Computed values

## clean Ir(111) surface, F atom (in F5W; bonded to W; F-W 1.83 Å; one of 2 alike) of the adsorbed product of the step WF6 → WF5* + F*, adsorbed at an areal density of 0.98/nm²
RPBE ΔSCF on r2SCAN+rVV10 geometries results
remark: not checked against measurements; the product may have lower forms
core-level F 1s binding-energy shift (relative to F bonded to W in gaseous WF6, after adding the adsorbate-free surface's work function): -3.34 eV

## β-Si₃N₄(0001) with NH₂ and NH coverages of 6.0 and 6.0 nm⁻², band of the twist of CH2 bonded to C and Ru (mixed with the rock of CH2 bonded to C and Ru; the higher in wavenumber of 2 such; one mode per cell) at the reacting site after the step Ru(dmbd)(CO)3 → Ru(dmbd)(CO)2* + CO (dmbd = 2,3-dimethylbutadiene), in-plane cell area of 1.5 nm²
r2SCAN+rVV10 results
remark: the product may have lower forms
share of the named motion in the band: 48 %

## α-quartz SiO2 in P3221, B on Si's site next to Hf on Si's site, charge 0, spin 1/2, about C1 symmetry, nucleus: Hf with 4 O at 1.90 to 2.03 Å, part of the defect, 2.03 Å from the atom with the most spin
r2SCAN on HSE06 geometries results
remark: the isotropic part lacks core polarization
isotropic ¹⁷⁷Hf hyperfine coupling a: -3.29 MHz
axial ¹⁷⁷Hf hyperfine coupling b (A∥ = a + 2b): 4.85 MHz

## SiC in No. 186, oxygen interstitial at the 90-degree Si-core basal-plane Shockley partial, 4H polytype, Burgers vector 1/3⟨1-100⟩, line along ⟨11-20⟩, glide plane (0001), core structure: glide set, with the single-period reconstruction, one defect per 12.3 Å of line
HSE06 on r2SCAN geometries results
remark: the same calculation in r2SCAN missed its lab check in Si; the clean core has a lower form, which was corrected for
binding energy to the dislocation (positive if they attract, Fermi level 0.76 eV above the valence band): 3.86 eV
binding energy to the dislocation (positive if they attract, Fermi level 2.61 eV above the valence band): 3.37 eV